Simulation summary

GGA-PBE gives V_Sn^0 in ordered Sn0.25Si0.25Ge0.5 in R3m (28 atoms/cell) an average displacement of first-nearest-neighbor atoms away from the defect site of -0.469 Å and a maximum host-atom displacement of 0.663 Å.
GGA-PBE predicts that As_Sb^0 in ordered GaAs0.75Sb0.25 in R3m (32 atoms/cell) has an average displacement of first-nearest-neighbor atoms away from the defect site of -0.110 Å and a maximum host-atom displacement of 0.124 Å.
GGA-PBEsol predicts that a neutral S vacancy in Pb3S2Se in Immm (30-atom cell) has an average displacement of first-nearest-neighbor atoms away from the defect site of -0.033 Å and a maximum host-atom displacement of 0.095 Å.
GGA-PBE predicts that Si_V^0 in vanadium cobalt silicide (VCoSi) in F-43m (24 atoms/cell) has an average displacement of first-nearest-neighbor atoms away from the defect site of 0.006 Å and a maximum host-atom displacement of 0.006 Å.
GGA-PBEsol predicts that a neutral Hg vacancy in BaHg in Pm-3m (32-atom cell) has an average displacement of first-nearest-neighbor atoms away from the defect site of 0.031 Å and a maximum host-atom displacement of 0.031 Å.
GGA-PBEsol predicts that V_Si^0 in InScSi2O7 in C2 (33 atoms/cell) has an average displacement of first-nearest-neighbor atoms away from the defect site of 0.361 Å and a maximum host-atom displacement of 1.302 Å.
GGA-PBE gives Ga_As^0 in gallium arsenide (GaAs) in P3m1 (36 atoms/cell) an average displacement of first-nearest-neighbor atoms away from the defect site of -0.012 Å and a maximum host-atom displacement of 0.060 Å.
GGA-PBEsol gives V_Sb^0 in ordered NiAs0.5Sb0.5 in P-6m2 (32 atoms/cell) an average displacement of first-nearest-neighbor atoms away from the defect site of 0.003 Å and a maximum host-atom displacement of 0.087 Å.
GGA-PBEsol gives a neutral Co vacancy in B2 CoAl in Pm-3m (32-atom cell) an average displacement of first-nearest-neighbor atoms away from the defect site of -0.061 Å and a maximum host-atom displacement of 0.061 Å.
GGA-PBEsol gives V_As^0 in calcium cobalt arsenide (CaCo2As2) in I4/mmm (25 atoms/cell) an average displacement of first-nearest-neighbor atoms away from the defect site of 0.014 Å and a maximum host-atom displacement of 0.108 Å.
GGA-PBE predicts that a neutral Sn vacancy in Ba2ZrSnO6 in Fm-3m (40-atom cell) has an average displacement of first-nearest-neighbor atoms away from the defect site of 0.096 Å and a maximum host-atom displacement of 0.124 Å.
r2SCAN+D3(BJ) predicts that V_Te^0 in ordered GaTe0.25Se0.5S0.25 in P3m1 (32 atoms/cell) has an average displacement of first-nearest-neighbor atoms away from the defect site of -0.303 Å and a maximum host-atom displacement of 0.323 Å.
GGA-PBEsol predicts that a neutral Mn vacancy in SrMn2P2 in P-3m1 (30-atom cell) has an average displacement of first-nearest-neighbor atoms away from the defect site of 0.077 Å and a maximum host-atom displacement of 0.119 Å.
GGA-PBEsol predicts that V_Sn^0 in Ag-In-Sn compound Ag6InSn in P4/mmm (32 atoms/cell) has an average displacement of first-nearest-neighbor atoms away from the defect site of -0.052 Å and a maximum host-atom displacement of 0.107 Å.
r²SCAN gives V_Ta^0 in TaAlCSi in R3m (28 atoms/cell) an average displacement of first-nearest-neighbor atoms away from the defect site of 0.043 Å and a maximum host-atom displacement of 0.571 Å.
GGA-PBEsol predicts that V_S^0 in TiHfSO in P3m1 (36 atoms/cell) has an average displacement of first-nearest-neighbor atoms away from the defect site of -0.038 Å and a maximum host-atom displacement of 0.072 Å.
GGA-PBE gives V_N^0 in Cu2NF in P-4m2 (32 atoms/cell) an average displacement of first-nearest-neighbor atoms away from the defect site of -0.208 Å and a maximum host-atom displacement of 0.555 Å.
r²SCAN gives V_Si^0 (next to 1 Ge, 1 Mo, 4 Si and 4 W) in MoW2GeSi5 in Cm (27 atoms/cell) an average displacement of first-nearest-neighbor atoms away from the defect site of 0.000 Å and a maximum host-atom displacement of 0.118 Å.
GGA-PBEsol predicts that V_Sc^0 (site 1 of 3) in scandium indium nitride (Sc6InN7) in C2/m (28 atoms/cell) has an average displacement of first-nearest-neighbor atoms away from the defect site of 0.147 Å and a maximum host-atom displacement of 0.155 Å.
GGA-PBEsol predicts that Y_Sc^0 (site 3 of 3) in ordered YSc1.5In0.5N3 in Cm (24 atoms/cell) has an average displacement of first-nearest-neighbor atoms away from the defect site of 0.063 Å and a maximum host-atom displacement of 0.072 Å.
GGA-PBE predicts that Nb_Hf^0 (site 2 of 3) in hafnium niobium nitride (Hf5Nb3N8) in P2/m (32 atoms/cell) has an average displacement of first-nearest-neighbor atoms away from the defect site of 0.024 Å and a maximum host-atom displacement of 0.144 Å.
GGA-PBEsol gives V_Sr^0 in lithium strontium titanium hydride (LiSrTiH6) in F-43m (36 atoms/cell) an average displacement of first-nearest-neighbor atoms away from the defect site of 0.289 Å and a maximum host-atom displacement of 0.530 Å.
GGA-PBE gives a neutral O vacancy (next to 2 Ag and 2 Li) in LiAgO in P-42m (24-atom cell) an average displacement of first-nearest-neighbor atoms away from the defect site of -0.077 Å and a maximum host-atom displacement of 0.205 Å.
GGA-PBEsol predicts that Cr_Hf^0 (next to 3 C and 3 N) in Hf2CrCN2 in P3m1 (24 atoms/cell) (remark: doubtful) has an average displacement of first-nearest-neighbor atoms away from the defect site of -0.019 Å and a maximum host-atom displacement of 0.060 Å.